ZrS (space group P4/nmm), Ti at the Zr position (Ti_Zr), 1 in every 16 substituted | HSE06 | ΔE_sub 0.52 eV
V7Ge (space group Pm-3), In at the Ge position (In_Ge), 1 in every 4 substituted | vdW-DF2 (remark: doubtful: it includes the strain energy of another functional's geometry) | ΔE_sub 1.83 eV